First-principles data

formula & symmetry & case & method & density of states within about 0.2 eV of the Fermi level [states/eV per atom] \\
\hline
Pt$_{2}$CuZn (110) & Fm$\bar{3}$m & 4.2 Å film & PBEsol & 0.601 \\